zinc tin antimonide (space group No. 122), (110) facet, 4.4 Å slab by DFT-PBEsol → CBM depth below vacuum 4.33 eV
chalcostibite copper antimony disulfide, (100) facet, 9.0 Å slab by DFT-PBEsol → CBM depth below vacuum 4.81 eV [measured: CuSbS2 (Pnma): electron affinity 3.43 eV (XPS)]
PbCdTe2 (space group No. 166), (10-10) facet, 7.8 Å slab by DFT (r2SCAN) → CBM depth below vacuum 4.08 eV
PbSnS2 (space group Amm2), (010) surface, 8.2 Å film by HSE06@PBE → CBM depth below vacuum 3.85 eV
Sn3SSe5 (space group No. 8), isolated sheet, number of layers: 4 by r2SCAN+rVV10 (remark: doubtful) → CBM depth below vacuum 5.22 eV
red zinc diphosphide, (001) facet, 18.4 Å slab by PW91 → CBM depth below vacuum 3.60 eV
TiSSe (space group P-3m1), sheet, 2 layers by PBE+D3(BJ) → CBM depth below vacuum 5.83 eV
WMo2S6 (space group No. 8), isolated sheet, number of layers: 2 by HSE06@PBE (remark: doubtful) → CBM depth below vacuum 3.67 eV